non-crystalline InGaZnO4, In atom (bonded to 5 O and 1 H; to 5 O without the defect; 1.92 Å from the defect) at an O vacancy holding one H (charge +1; as H on metal; the missing O was bonded to 1 In, 1 Ga and 1 Zn; nearest metals In at 1.9 Å, Ga at 2.3 Å, Zn at 2.4 Å, In at 2.8 Å and In at 3.4 Å) | DFT (r2SCAN) (remark: not checked against measurements; a learned potential made the glass; without the cell's charged background, about 0.2 eV higher per unit of positive charge; with the core hole its sign may differ) | initial-state In 1s core-level binding energy shift relative to the In average in the defect-free film: 0.53 eV | defect-induced initial-state shift in the In 1s binding energy of the same atom: 0.06 eV